Simulation summary

When the reaction H2S(g) → S(surface) + H2(g) on Ir(100) surface carrying 10.2 adsorbed sulfur atoms per nm², with no termination before adsorption (1.18 nm² cell) is calculated with r2SCAN+rVV10 (remark: this method missed its lab check), the average reaction energy from zero to this coverage is -1.80 eV.